Q: What does PBEsol on HSE06 geometries give for a Ga–vacancy defect pair (Ga_Hf–v_O) in ordered Hf₀.₅Zr₀.₅O₂ in Pc (polar orthorhombic phase, Hf and Zr in alternate (001) planes, charge -2, spin 1/2, on the O site with 2 Hf and 1 Zr at a mean 2.11 Å, about C1 symmetry, nucleus: Zr with 7 O at 2.05 to 2.30 Å, with the most spin) (remark: hardly checked against measurements for such a metal; much of the isotropic part may be the PAW potential's error; the isotropic part is numerically unsure by about 3 MHz; the orbital term is left out, and may be large; the isotropic part lacks core polarization)?
A: The ⁹¹Zr isotropic hyperfine coupling constant is 26.9 MHz.

Q: What does r²SCAN on HSE06 geometries give for a Mg–N defect pair (Mg_Zr–N_O) in monoclinic ZrO₂ in P2₁/c (charge 0, spin 1/2, on the O site with 3 Zr at a mean 2.09 Å, about C1 symmetry, nucleus: Zr with 6 O at 2.05 to 2.31 Å and 1 N at 2.26 Å, 2.26 Å from the atom with the most spin) (remark: the isotropic part is numerically unsure by about 3 MHz; the isotropic part lacks core polarization; in a test radical the isotropic part was over 25% off the all-electron value)?
A: The ⁹¹Zr isotropic hyperfine coupling constant is 14.5 MHz.

Q: What does DD-PBE0 on HSE06 geometries give for a Zr vacancy defect in zircon-type ZrSiO₄ (charge -1, spin 1/2, about C1 symmetry, nucleus: Zr with 8 O at 2.11 to 2.29 Å, 4.22 Å from the atom with the most spin) (remark: this charge is never the stable one; the state is in doubt; the isotropic part is numerically unsure by about 3 MHz; the isotropic part lacks core polarization)?
A: The ⁹¹Zr isotropic hyperfine coupling constant is 0.77 MHz.